Calculated properties

antipolar orthorhombic (Pbca) HfO2 with Y on 6.25% of the cation sites and compensating vacancies on 1.56% of the O sites, clamped to the polar phase's (001) plane at 0% biaxial strain, in its own lowest orientation, one quasi-random Hf30Y2O63 cell by DFT-PBEsol (remark: not checked against measurements) -> smallest of the three pseudocubic lattice parameters 5.033 angstrom, intermediate axis length of the pseudocubic unit cell 5.060 angstrom, longest edge of the pseudocubic cell 5.241 angstrom
gas-phase dissociative ionization e⁻ + Sb(SMe)3 → Sb(SMe)2⁺ + SMe + 2 e⁻ by CCSD(T)//ωB97X-D3(BJ) (remark: not checked against measurements) -> thermodynamic threshold energy at 0 K 9.25 eV
hexagonal La2O3 (space group P-3m1), Cr on La's site, charge -1, spin 2, about C1 symmetry, nucleus: La with 7 O at 2.34 to 2.77 Å, 4.03 Å from the atom with the most spin by hybrid DFT (HSE06) -> Voronoi spin population of the atom 0.004 electrons, d contribution to the site's PAW-sphere spin magnetisation 0.003 electrons, f-electron spin density integrated over the atomic PAW sphere 0.001 electrons
the reaction SiClCH3* → CH3* + SiCl* on Ni/Si-terminated NiSi(010) (axes b < a < c) by optB88-vdW//rev-vdW-DF2 (remark: not checked against measurements) -> ΔE_rxn (species adsorbed separately) -0.21 eV
CF₃C(O)₂CHC(CF₃)O(ads) → hfac(ads) + O(ads) step on the Rh(100) surface, hfac: hexafluoroacetylacetonate by rev-vdW-DF2 (remark: the barrier may be too low, as DFT didn't follow the whole path) -> breaking C-O bond distance at the TS 2.13 angstrom, ν_imag of the transition state (magnitude, slab frozen) 127 cm-1, q_ads(TS), net Bader charge -1.54 e, ΔE_ZPE‡ for the forward reaction -0.05 eV
Si(NHSiH₃)(NH₂)₂-NH₂ cluster model of silicon nitride at the second transition state of NH₃-mediated Si–N bond hydrolysis in water, 3 further explicit waters, etchant at 1 mol/L, associative path; at this point: H transfer by B3LYP-D4/C-PCM -> distance between the central Si and the leaving N 1.855 angstrom, imaginary frequency magnitude 1090 cm-1
a-GaZnO (Ga:Zn = 1:1), O atom (bonded to 1 Ga and 2 Zn; 3.86 Å from the defect) at interstitial H (charge +1; as a hydroxyl; nearest metals Zn at 2.3 Å, Zn at 2.3 Å, Ga at 2.4 Å, Zn at 2.5 Å and Ga at 3.0 Å) by DFT (r2SCAN) (remark: not checked against measurements; a learned potential made the glass; without the cell's charged background, about 0.2 eV higher per unit of positive charge; with the core hole its sign may differ) -> initial-state O 1s core-level binding energy shift relative to the O average in the defect-free film -0.21 eV, O 1s binding energy shift in the initial-state approximation, relative to the same atom without the defect 0.05 eV
intergranular diffusion of Al along the Σ9 (221)[11̄0] symmetric tilt boundary in fcc Cu by DFT (r2SCAN) (remark: this method missed its lab check) -> E_m(Al_Cu–V_Cu) along [11̄0] 0.52 eV, E_m(Al_Cu–V_Cu) along [114̄] 0.52 eV, aluminum interstitial or interstitialcy migration barrier in the [11̄0] direction 0.40 eV, aluminum interstitial or interstitialcy migration barrier in the [114̄] direction 0.61 eV
bare NiAl(110), ordered monolayer of the carboxylic acid C7HF5O2 (R-COOH → RCOO* + ½ H2, R = pentafluorophenyl), 3.46 molecules per nm², 2 per cell by rev-vdW-DF2 (remark: this kind of calculation missed its lab check) -> monolayer thickness (top atom of the uncoated surface to top atom of the molecules, excluding H) 8.2 angstrom
a single Na adatom on monolayer 1T-PtSe2 by r²SCAN+rVV10 (remark: this method missed its lab check on barriers; may depend on the cell and k-mesh) -> lowest hopping diffusion barrier 0.112 eV
a-GaZnO (Ga:Zn = 1:2), Zn atom (bonded to 5 O; 3.84 Å from the defect) at an O vacancy (charge 0; the missing O was bonded to 1 Ga and 3 Zn; nearest metals Zn at 1.4 Å, Ga at 1.7 Å, Zn at 1.9 Å, Zn at 2.4 Å and Zn at 3.4 Å) by DFT (r2SCAN) (remark: not checked against measurements; a learned potential made the glass; with the core hole its sign may differ) -> initial-state Zn 1s core-level binding energy shift relative to the Zn average in the defect-free film 0.05 eV, Zn 1s binding energy shift in the initial-state approximation, relative to the same atom without the defect 0.07 eV
V_O–2H complex near the Al₂O₃/GaN(0001) interface, depth 2.7 Å in a-Al₂O₃ from interface 1 with the Ga face (0001) of GaN by hybrid DFT (HSE06) (remark: one site in one model; a nearby site is lower; a lower state of another sort isn't counted; not checked against measurements) -> total binding energy with respect to 2 isolated H atoms (positive = stable), with the charge state held at 0 5.50 eV
unmodified (001) face of monoclinic-phase ZrO₂, etch step CHF3(g) → CF2 (near the surface, with no covalent bond to it) + F (on 2 Zr) + H (on 1 O) (CHF3 breaking its C-F bond), A = 1.07 nm² per surface cell by ωB97M-V//r²SCAN+rVV10 (remark: not checked against measurements; the surface is metastable, as it has a lower form) -> adsorption energy E_ads prior to reaction, with negative values for exothermic adsorption -0.64 eV, reaction energy referenced to the separated reactants -0.61 eV
oxidation of the Si(OH)₃-H Si-H bond by H₂O₂ in F⁻-containing aqueous solution, extra explicit H2O: 3, etchant: 1 M and preassociated, oxidation: multistep by PBE0-D3(BJ)/SMD//B3LYP-D4 (remark: this method missed its lab check) -> Gibbs free energy of activation ΔG‡ at 25 °C for the greatest climb from the reactants or any previously reached minimum 85.4 kJ/mol, base-10 logarithm of the per-bond Eyring rate in s⁻¹ at 25 °C and a pre-associated etchant concentration of 1 mol L⁻¹ -2.2
dangling bond on Si bonded to two O and one Ge, near the interface between SiO₂ and the underlying Ge(001), 1.1 Å into the amorphous SiO2 from interface 2, total charge 0, reaction: Si• + HCl → Si-Cl + H by r²SCAN + harmonic transition-state theory (remark: one path at one site in one model; only H's modes are counted, with one too many at the saddle; no tunnelling; not checked against measurements) -> ratio of forward rate constants for H and D, k_f(H)/k_f(D), at 125 °C 0.8, ratio of forward rate constants for H and D, k_f(H)/k_f(D), at 400 °C 0.9
a-InGaZnO₄ model prepared by cooling at 3 K/ps, In atom (neighbours O at 2.04, 2.08, 2.10 and 2.12 Å; nearest metal Zn at 3.16 Å; 3.95 Å from the defect) at an O vacancy (charge +2; the missing O was bonded to 3 Ga; nearest metals Ga at 1.6 Å, Ga at 2.1 Å, Ga at 2.7 Å, Ga at 2.7 Å and In at 3.2 Å) by LAK on r²SCAN geometries (remark: such values missed their lab check, which had only other elements; a learned potential made the glass; includes a lasting rearrangement of the glass) -> ¹¹⁵In NMR quadrupolar coupling parameter C_Q -212 MHz, asymmetry η_Q of the quadrupole coupling tensor 0.40
In dangling bond (back-bonded to two P and one O) near the HfO₂/In-terminated InP(001) interface, in the InP layer, 1.0 Å from its lower cation-terminated (001) boundary with HfO₂ (interface 2) by hybrid DFT (HSE06) (remark: one site in one model; one charge is only metastable; the carrier is trapped on other atoms nearby; a charge may be bound only by the small cell; this method failed its lab check on Si and SiC) -> defect transition level above the valence band of InP for charge 0 → +1, without lattice relaxation after the transition 1.38 eV, reorganisation energy released in charge state +1 after vertical charge transition from 0 0.50 eV, configuration coordinate displacement ΔQ for the +1/0 transition 5.3 amu^½ Å
gas-phase dissociative ionization e⁻ + Hf(allyl)(NMe2)3 → Hf(NMe2)3⁺ + allyl + 2 e⁻ by B2GP-PLYP-D3(BJ)//ωB97X-D3(BJ) (remark: not checked against measurements) -> thermodynamic threshold energy at 0 K 8.23 eV
CH2 adsorbed on Mo(110) precovered with 12.5 CO per nm², 1.12 nm² cell by optB88-vdW//rev-vdW-DF2 (remark: the same calculation in rev-vdW-DF2 missed its lab check on clean surfaces) -> formation energy relative to CH₄(g) and H₂(g) 1.20 eV, adsorption energy penalty vs. the clean surface (positive = weaker binding) 0.90 eV
gaseous RuI(CO), name: carbonyliodoruthenium by G0W0@ωB97X-D3(BJ)//ωB97X-D3(BJ) (remark: not checked against measurements; a ground state's spin is unsure) -> binding energy of the occupied level numbered 13 from the HOMO, degenerate sets counted once 35.5 eV
MgF₂ (110) surface, reaction Mg* + 2 F* + en(g) → Mg vacancy + MgF2(en)(g) (en = ethylenediamine) at a top Mg atom (originally bonded to 5 F), A = 1.58 nm² per surface cell by r²SCAN+rVV10 (remark: not checked against measurements) -> ΔE_rxn per atom removed (overall reaction) 4.06 eV
tetragonal perovskite barium titanate, Liᵢ center by DFT (r2SCAN) (remark: the perfect host is probably unstable at 0 K) -> Bader charge of the Li atom in charge state +1 0.87 e
thermal ALD of Ni2Si on Ni-terminated δ-Ni2Si(100) (axes b < a < c) from Ni(Me-amd)2, then SiH4, doses: 10 Pa for 2 s then 100 Pa for 10 s, with 5 s purges, Me-amd: N,N'-dimethylacetamidinate by a mean-field microkinetic model on r²SCAN+rVV10//rev-vdW-DF2 (worse than guessing on published processes) (remark: this model missed its lab check; growth from the precursor alone may be false; the precursor already loosens a ligand as it lands; the model has no sink for the precursor's carbon, so any that stays limits growth; saturation is unsure, as dense layers rebuild the surface; unlimited, CVD-like growth from an endless supply of gas, off the film's composition, with solid Si3N4 favoured) -> net GPC (Ni, 200 °C) 15000 atoms/nm², net GPC (Si, 200 °C) 31000 atoms/nm²
reaction Ru(Me-amd)2(CO)2* → Ru(Me-amd)2(CO)* + CO* on Ru(10-15) precovered with 5.9 Al per nm², 1.69 nm² cell, Me-amd: N,N'-dimethylacetamidinate by r²SCAN+rVV10//rev-vdW-DF2 (remark: the same calculation in rev-vdW-DF2 missed its lab check on clean surfaces' barriers; only an estimate, as no saddle converged; it binds differently on the clean surface; further bonds break past the saddle) -> coverage-induced shift of the transition-state energy from its clean-surface value, both relative to the gas phase 1.60 eV
GaSb (F-43m) with C on 6.25% of the Sb sites (1.1×10²¹ cm⁻³), periodic array of neutral dopants, at the undoped r2SCAN+rVV10 lattice, no spin-orbit coupling by TASK on r²SCAN geometries (remark: not checked against measurements) -> number of delocalised holes introduced per dopant 1
Cu(hfac)(vtms) adsorbed on Al-terminated θ-CuAl2(001) precovered with 13.7 H per nm², 1.83 nm² cell, hfac: hexafluoroacetylacetonate, vtms: vinyltrimethylsilane, SiC5H12 by rev-vdW-DF2 (remark: the surface itself rearranges; the layer rearranges into a higher form than its reference, and a lower one may exist; it may split as it lands; may include a further rebuilding of the surface) -> Cu–O bond length in the adsorbate 2.10 angstrom, longest oxygen-carbon bond length in the adsorbate 1.46 angstrom, longest carbon-fluorine bond length in the adsorbate 1.37 angstrom
monoclinic HfO2 (space group P21/c), interstitial Fe, net spin 3 μB at charge +1 and 2 μB at charge 0 by hybrid DFT (HSE06) (remark: a lower electronic state was found; one vibration describes it poorly; such values missed their lab check) -> Huang–Rhys factor S for relaxation in charge state +1 from the geometry of charge state 0 61, effective phonon energy at charge +1, +1/0 configuration coordinate 15 meV, Huang–Rhys factor S for relaxation in charge state 0 from the geometry of charge state +1 55, effective phonon energy at charge 0, +1/0 configuration coordinate 17 meV
amorphous phase of In-Ga-Zn-O with 4:2:3 cation stoichiometry, In atom (bonded to 6 O; to 5 O without the defect; 3.93 Å from the defect) at an O vacancy with one H 2.7 Å away (charge -1; as H on metal; the missing O was bonded to 1 In, 1 Ga and 1 Zn; the metals nearest to the vacant site are Zn at 1.8 Å, In at 1.8 Å, In at 2.8 Å, In at 2.9 Å and Ga at 3.1 Å) by LAK on r²SCAN geometries (remark: such values missed their lab check, which had only other elements; a learned potential made the glass; metals trap two of the electrons, and in HSE06 such forms are almost never as stable as charge +1) -> ¹¹⁵In NMR quadrupolar coupling parameter C_Q -131 MHz
w-aluminum nitride, B_Al-Sc_Al associate, lowest-energy configuration for each charge state by DFT (r2SCAN) (remark: not checked against measurements) -> lowest of the three principal elastic dipole components, charge -1, Fermi level pinned to the VBM (positive = lattice dilation) -11.6 eV, intermediate principal value of the elastic dipole tensor (positive = expansive) for charge state -1, Fermi level at the VBM 2.2 eV, largest principal value of the elastic dipole tensor in charge state -1 with the Fermi level at the VBM (positive for lattice expansion) 6.5 eV
monolayer HfSe2 on a polar monolayer of α-In2Se3-type In2Te3, 2×2 on √3×√3 cells, rotated by 30°, the polar layer strained to fit, the polar layer's dipole away from HfSe2, which lies on its sixfold side by optB86b-vdW (remark: not checked against measurements) -> V(top vacuum) − V(bottom vacuum) -0.947 V
Al(CH₃)₂Cl* → Al(CH₃)Cl* + CH₃* on the Al/Cu-terminated η2-CuAl(001) surface, indexed with b < c < a by r²SCAN+rVV10//rev-vdW-DF2 (remark: the same calculation in rev-vdW-DF2 missed its lab check) -> intrinsic activation energy of the surface step, from the adsorbed reactant 0.65 eV, transition-state energy relative to the gas-phase reactant -1.18 eV
amorphous In-Zn oxide (In:Zn = 1:2), O atom (neighbours Zn at 2.04 Å (which has 4 O), In at 2.06 Å (4 O), In at 2.13 Å (4 O); 1.87 Å from the defect) at an O vacancy (charge +2; the missing O was bonded to 4 In; nearest metals In at 2.1 Å, In at 2.2 Å, In at 2.4 Å, In at 2.8 Å and Zn at 3.0 Å), 1 eV broadening, energy scale calibrated to ZnO's measured peak by r²SCAN with half a core hole (remark: not checked against measurements; a learned potential made the glass; includes a lasting rearrangement of the glass) -> O K-edge absorption cross section at the 1st of 2 peaks 1.09 Mb, X-ray absorption cross-section σ at the 2nd of 2 O K-edge peaks 1.01 Mb